First-principles data

wurtzite ZnS | PBE+D3(BJ) (remark: doubtful: it includes the strain energy of another functional's geometry) | heat of formation: -0.88 eV/atom; vs expt.: ZnS (phase not stated): formation enthalpy -206 kJ/mol, or -1.07 eV/atom (298 K)
ordered LiZnAs0.25P0.75 (P-43m) | r2SCAN | direction-averaged hole mass mh (harmonic mean): 0.226 m_0 | arithmetic mean of the Voigt and Reuss shear moduli: 54.41 GPa | Hill Young's modulus EH: 128.7 GPa | highest phonon frequency at q = 0 for the cell used in the calculation: 411.2 cm-1 | mixing energy relative to LiZnAs and LiZnP in the F-43m structure: 3.524 meV/atom | Poisson's ratio νH in the Hill approximation: 0.182
ordered Sn0.75Ge0.25S2 (P2/m), isolated sheet, 1-layer-thick film | PBE+D3(BJ) | valence band maximum below the vacuum level: 6.61 eV
WS3 (P4/ncc), sheet, 1 layer | r2SCAN+D3(BJ) | valence band maximum below the vacuum level: 5.96 eV
AgBiS (Pnma), (010) surface, 6.6 Å film | HSE06 | conduction band minimum below the vacuum level: 4.12 eV
LaPt5 (P6/mmm) | PBEsol | heat of formation: -0.73 eV/atom
Al2H3P3O9 (P63/m), F substituting for O (2-fold site), 1 in 18 | HSE06@PBE (remark: doubtful) | theoretical widest DOS gap near the Fermi level EF: 2.887 eV
RuIr (P4/mmm), (110) surface, 5.7 Å film | LDA | average DOS within approximately ±0.2 eV of the Fermi level: 1.423 states/eV per atom
ordered Hf0.5Zr0.5O2 (P-4m2), biaxially strained by +2.4% in the (001) plane | LDA | theoretical widest DOS gap near the Fermi level EF: 3.667 eV | theoretical E_LUMO − E_HOMO: 3.667 eV
LiSbSe2 (P21/m) | PET-OMat-S (machine-learned potential) (remark: doubtful) | Debye temperature from elastic constants: 211.2 K
ordered Sb2Se1.5Te1.5(010) (C2/m), 6.2 Å thick | PBEsol (remark: doubtful: the gap is so narrow that the bands may be crossed or inverted) | theoretical electronic band gap: 0.03 eV; vs expt.: bulk Sb2Se1.5Te1.5 (alloy): optical gap 0.09 eV (optical properties)
ordered Mg0.5Zn1.5SnS1.5Se1.5 (P31m) | PBE (remark: doubtful: the cell and its end members may not have kept one structure) | mixing energy relative to MgZnSSe and SnZnSSe in the P3m1 structure: 64.41 meV/atom
ordered Cd0.25Zn0.75S0.75Se0.25 (P3m1), neutral Se-on-S antisite (next to 3 Cd and 1 Zn), biaxially strained by +3% in the (0001) plane (ordered-cell indices), supercell of 32 atoms | PBEsol | average outward breathing displacement of the defect's nearest neighbours: 0.080 angstrom | max. displacement of host atoms: 0.090 angstrom
Hf2Zr4CN5 (P3m1), neutral C-on-N antisite (site 2 of 5), 36-atom cell, chemical potentials of the pure elements | PBE (remark: doubtful: it includes the strain energy of another functional's geometry) | ΔEf: 1.94 eV
ordered YSc0.5In0.5N2 (C2/m) | PBE (remark: doubtful: it includes the strain energy of another functional's geometry) | heat of formation: -1.22 eV/atom
SrCd2PSb (P3m1) | PBEsol | volume: 26.4 Å^3/atom